Calculated properties

Formula & Space group & System & Theory & Remark & Magnetic moment [μB/atom] \\
\hline
MgIrCoAl & F-43m & (110) surface, 8.4 Å film & PBEsol & - & 0.19 \\
orthorhombic Fe2Ca2P2CN & Imma & - & PBEsol & - & 0.08 \\
tetragonal Cu4U2As5 & I4/mmm & - & r2SCAN & - & 0.39 \\
IrFe4 & - & (110)-oriented film, about 9 Å thick ({310} on the underlying cubic axes), with Ru for the outermost Fe & HSE06 & - & 2.34 \\
trigonal Pt3PdCo8Ni4 & P3m1 & - & HSE06 & - & 1.30 \\
UAg2Tl2Se4 & C2/m & (010) surface, 8.3 Å film & LDA & - & 0.22 \\
orthorhombic Au4Ti3Hf & Fmm2 & - & HSE06 & - & 0.55 \\
rhombohedral MoCu2Cl6 & R3 & 2D sheet, 2 layers & r2SCAN+D3(BJ) & - & 0.22 \\
Tm2Au2In & P4/mbm & - & HSEsol & - & 0.83 \\
tetragonal ZnCoFe & I4mm & (100) surface, 11.4 Å film & r2SCAN & - & 1.53 \\
tetragonal Pt2FeW & I4/mmm & - & vdW-DF-C09 & - & 0.50 \\
TaNb3Fe12 & Im-3m & - & OFR2 & - & 0.75 \\
rhombohedral Ga4Mn3 & R-3m & (0001) surface, 19.5 Å film & PBEsol & - & 1.04 \\
tetragonal Co3Ta & I4/mmm & (100) surface, 3.6 Å film & HSE06 & - & 1.03 \\
NiCu5 & P-3m1 & (10-10) surface, 8.7 Å film & LDA & - & 0.00 \\
trigonal Ga2Ni3Mn & P-3m1 & (10-10) surface, 7.0 Å film & LDA & - & 0.70 \\
TaAlCo3Cu & R3m & - & PBEsol & - & 0.24 \\
tetragonal NiCo2Fe2 & I4mm & (100) surface, 3.7 Å film & r2SCAN & - & 2.16 \\
PaCl4 & - & (001)-oriented film, about 8 Å thick, with I for the outermost Cl & r2SCAN & - & 0.20 \\
tetragonal ZnCo4Hf5 & P4/mmm & (110) surface, 6.7 Å film & HSE06 & - & 0.18 \\
cubic CoIrSc2 & Fm-3m & (110) surface, 8.9 Å film & PBEsol & - & 0.00 \\
Co3Al2Si & P4/mmm & (110) surface, 7.9 Å film & PBEsol & - & 0.02 \\
tetragonal Ni2FeNb & I4/mmm & (100) surface, 7.2 Å film & r2SCAN & - & 0.51 \\
TlCrO2Cl2 & Pmm2 & sheet, 2 layers & HSE06 & - & 0.50 \\
tetragonal FeMo2Ta3 & P4/mmm & (110) surface, 4.5 Å film & r2SCAN & - & 0.39 \\
monoclinic CuCa2F8 & C2/m & (100) surface, 8.9 Å film & PBEsol+D3(BJ) & - & 0.09 \\
orthorhombic VCa2O4 & Pbam & (010) surface, 13.7 Å film & LDA+U & - & 0.14 \\
eta-Mn3N2 & I4/mmm & (110) surface, 7.9 Å film & HSEsol & not the ground state & 2.45 \\
monoclinic CrAg2Cs2Te4 & C2/m & - & r2SCAN+rVV10 & - & 0.30 \\
FePt2Ni8 & C2/m & (100) surface, 18.5 Å film & r2SCAN & - & 0.90 \\
rhombohedral PtCoIr2 & R3m & - & PBEsol & - & 0.42 \\
Co11Pb5 & Pm-3m & - & LDA & - & 0.80 \\